First-principles data

Task: estimate the r2SCAN+U result for PuMnF$_6$ (space group Fm$\bar{3}$m).
Answer: manganese 3d occupation number per atom 5.1, occupied Mn 3d band center relative to the valence band maximum -1.89 eV, plutonium 6d occupation number per atom 1.1, occupied Pu 6d band center relative to the valence band maximum -4.85 eV, plutonium 5f occupation number per atom 4.7 and occupied Pu 5f band center relative to the valence band maximum -2.05 eV

Task: estimate the r2SCAN meta-GGA result for MgBa$_2$B$_6$O$_{12}$ (space group R$\bar{3}$).
Answer: shortest B–O distance 1.32 Å, shortest Mg–O distance 2.12 Å and shortest Ba–O distance 2.75 Å